Q: What does GGA-PBE give for PtRb₂C₂ (P3̄m1, #164) (remark: doubtful)?
A: The ε(0) is 13.9.